Simulation summary

orthorhombic Sr₂PdPt₂ (space group Immm) | DFT-r2SCAN | lightness in the CIE L*a*b* color space 70 | CIELAB a* 2 | CIE 1976 b* coordinate -4 | C* value in CIELAB color space 4
beta-ReO₂ | DFT-r2SCAN | C44 167 GPa | C55 222 GPa | C66 276 GPa
cubic La₄Rh₇Bi₆ (space group Im-3m) | DFT-r2SCAN | La 5d electron count per atom (filled states) 2.2 | normalized first moment of the occupied La 5d projected density of states about E_F -2.82 eV | La 4f electron count per atom (filled states) 0.2 | normalized first moment of the occupied La 4f projected density of states about E_F -2.13 eV | Rh 4d electron count per atom (filled states) 8.4 | normalized first moment of the occupied Rh 4d projected density of states about E_F -2.33 eV
cubic Zr₄Os₂C (space group Fd-3m) | DFT-r2SCAN | unscreened Drude plasma frequency ħω_p 1.95 eV | lowest-energy plasmon 20.45 eV | negative of the ratio of the real to the imaginary part of the permittivity at 633 nm 0.07 | total solar absorptance of an opaque surface 40 % | luminous transmittance of a 10 nm thick film 19 % | interband ε_2 averaged over 800–2500 nm 49
Mo2IrPd (space group Pmm2) | DFT-r2SCAN | ε_2 at 0.5 eV excluding the intraband (Drude) term 73 | ε_2 at 0.75 eV excluding the intraband (Drude) term 69 | ε_2 at 1 eV excluding the intraband (Drude) term 52 | ε_2 at 1.25 eV excluding the intraband (Drude) term 34 | ε_2 at 1.5 eV excluding the intraband (Drude) term 31 | ε_2 at 2 eV excluding the intraband (Drude) term 32
orthorhombic K₂NiVS₄ (space group Fddd) | DFT-r2SCAN | enthalpy of formation -1.19 eV/atom
C22H36N4O8 (space group P-1) | DFT-HSE06 | calculated min. direct gap 4.90 eV | calculated SOC-corrected band gap 4.90 eV
hexagonal ErMn₆Ge₆ (space group P6/mmm) | DFT-r2SCAN | C11 268 GPa | C12 64.5 GPa | C13 58.8 GPa | C33 319 GPa | C44 83.8 GPa
tetragonal ScPd₁₄Cu (space group P4/mmm) | DFT-r2SCAN | volume-specific absorption cross-section σ_abs/V of a small sphere in H₂O (400–700 nm) 16 μm²/μm³ | volume-specific absorption cross-section σ_abs/V of a small sphere in H₂O (700–1350 nm) 3.4 μm²/μm³
monoclinic Ca₂Mg₃Si₄ (space group C2/m) | DFT-r2SCAN | lightness in the CIE L*a*b* color space 73 | CIELAB a* 0.00 | CIE 1976 b* coordinate -3 | C* value in CIELAB color space 3
triclinic AgMg₂WO₆ (space group P1) | DFT-r2SCAN | magnetization M 0.10 μB per atom
triclinic C₆H₆KLiO₇ (space group P-1) | r2SCAN+rVV10 shifted to the HSE06 gap | energy at which direct absorption first reaches 1 per micrometre 6.45 eV | calculated onset–gap separation (E_onset − E_gap) 0.17 eV | energy at which direct absorption first reaches 10 per micrometre 7.57 eV | direct-transition absorption coefficient α(589 nm) 0.00 per μm | ideal solar conversion efficiency of a 0.5 micron thick PV cell without phonon-assisted absorption 0.0 %
monoclinic Ca₂BiInO₆ (space group P2₁/c) | DFT-r2SCAN | mean Bader effective charge Q_B of Ca 1.61 e | mean Bader effective charge Q_B of Bi 2.58 e | mean Bader effective charge Q_B of In 1.98 e | mean Bader effective charge Q_B of O -1.30 e
monoclinic Cr(BF₄)F (space group C2/c) | r2SCAN+U | incompressibility 13 GPa
orthorhombic NaScSiO₄ (space group Pnma) | DFT-r2SCAN | non-SOC r2SCAN band gap 5.07 eV
AuBi2Te (space group R-3m) | r2SCAN+rVV10 | unscreened Drude plasma frequency ħω_p 8.60 eV | smallest eigenvalue of the unscreened plasma frequency tensor 8.07 eV | lowest-energy plasmon 11.21 eV | negative of the ratio of the real to the imaginary part of the permittivity at 633 nm 1.9 | total solar absorptance of an opaque surface 15 % | luminous transmittance of a 10 nm thick film 22 %